Computed values

- monoclinic Fe2Pt4Pd3 [C2/m]: DFT-PBEsol magnetic moment 0.91 μB per atom
- monoclinic Ti3Co2Ru2Al [C2/m]: r2SCAN+rVV10 magnetic moment 0.13 μB per atom